Ti4Co7Ge6 (space group Im-3m), neutral Ti-on-Co antisite (6-fold site), 34-atom cell
functional: PBEsol
density of states within about 0.4 eV of the Fermi level: 0.632 states/eV per atom

Ni$_{3}$Fe (space group P4/mmm), with +2.4% equibiaxial strain applied parallel to (001)
functional: r2SCAN
density of states within about 0.4 eV of the Fermi level: 0.615 states/eV per atom
spin polarisation near the Fermi level: -55.02 %
largest spin moment on one atom: 3.158 μB
experiment: unstrained Ni3Fe (Cu3Au type, Pm-3m): ordered moment 2.97 μB (for Fe, ordered, neutron diffraction)

LiHg$_{3}$ (space group P6$_{3}$/mmc), with +1.2% equibiaxial strain applied parallel to (0001)
functional: AM05
density of states within about 0.4 eV of the Fermi level: 0.263 states/eV per atom

Ba$_{3}$Sr (space group Fm$\bar{3}$m), neutral Sr-site vacancy, supercell size: 32 atoms
functional: SCAN
density of states within about 0.4 eV of the Fermi level: 1.450 states/eV per atom

WNbS$_{2}$Se$_{2}$ (space group P3m1)
functional: vdW-DF-cx
density of states within about 0.4 eV of the Fermi level: 0.385 states/eV per atom

RhNi5Al6 (space group P4/mmm)
functional: r2SCAN
density of states within about 0.4 eV of the Fermi level: 0.392 states/eV per atom

RuPd$_{2}$NiGe$_{2}$ (space group P$\bar{4}$m2), Cd incorporated on the Pd sublattice, 1/8 substitution
functional: PBEsol
density of states within about 0.4 eV of the Fermi level: 0.601 states/eV per atom

Li6PtPb2 (space group P-62m), Ge substituting for Pb, 1 in 6
functional: PBEsol
remark: doubtful
density of states within about 0.4 eV of the Fermi level: 0.258 states/eV per atom

ZrSnS2Se2 (space group P2/m), Bi substituting for Se, 1 in 8
functional: LDA
density of states within about 0.4 eV of the Fermi level: 0.235 states/eV per atom

HfZrTaNb$_{2}$N$_{5}$ (space group Imm2)
functional: SCAN
density of states within about 0.4 eV of the Fermi level: 0.360 states/eV per atom

TaWN$_{2}$ (space group Pmm2), neutral antisite Ta on the W sublattice, supercell size: 32 atoms
functional: r2SCAN+SOC
density of states within about 0.4 eV of the Fermi level: 0.339 states/eV per atom

ZrWSe$_{2}$Te$_{2}$ (space group P3m1)
functional: r2SCAN+rVV10
density of states within about 0.4 eV of the Fermi level: 0.391 states/eV per atom

hexagonal HfB$_{2}$, neutral O interstitial, supercell size: 24 atoms
functional: SCAN
density of states within about 0.4 eV of the Fermi level: 0.131 states/eV per atom

Ti$_{4}$C$_{3}$N (space group R$\bar{3}$m)
functional: PBE
density of states within about 0.4 eV of the Fermi level: 0.213 states/eV per atom

Nb2Sn2S5Se3 (space group Cm)
functional: LDA
remark: doubtful: the average over energy may be far from the value at the Fermi level itself, and can even change the other way
density of states within about 0.4 eV of the Fermi level: 0.377 states/eV per atom

Ti$_{2}$Sn (space group P6$_{3}$/mmc)
functional: PBEsol
remark: doubtful: the average over energy may be far from the value at the Fermi level itself, and can even change the other way
density of states within about 0.4 eV of the Fermi level: 0.911 states/eV per atom

Ti3WC2 (space group Ima2), B substituting for C (next to 4 Ti and 2 W), 1 in 8
functional: r2SCAN
density of states within about 0.4 eV of the Fermi level: 0.607 states/eV per atom

ZnFeNiO$_{4}$ (space group Imma), neutral Fe-site vacancy, supercell size: 28 atoms
functional: PBE
density of states within about 0.4 eV of the Fermi level: 0.489 states/eV per atom
spin polarisation near the Fermi level: -70.32 %
net spin moment of the cell: 1.994 μB
largest spin moment on one atom: 1.649 μB

HfTiSi2 (space group Pmc21)
functional: rSCAN
density of states within about 0.4 eV of the Fermi level: 0.318 states/eV per atom

CoNiAl$_{3}$ (space group R3m)
functional: r2SCAN
density of states within about 0.4 eV of the Fermi level: 0.623 states/eV per atom
spin polarisation near the Fermi level: -38.13 %
largest spin moment on one atom: 1.686 μB

cubic ReO$_{3}$
functional: rSCAN
remark: doubtful
density of states within about 0.4 eV of the Fermi level: 0.225 states/eV per atom

Ti$_{2}$Pt$_{6}$Si$_{7}$Ge (space group P1), well-separated dopants
functional: AM05
density of states within about 0.4 eV of the Fermi level: 0.501 states/eV per atom

InAlSTe2, sheet
functional: rSCAN
density of states within about 0.4 eV of the Fermi level: 0.258 states/eV per atom

BaPd$_{2}$PSb (space group P4mm)
functional: PBE
remark: doubtful
density of states within about 0.4 eV of the Fermi level: 0.414 states/eV per atom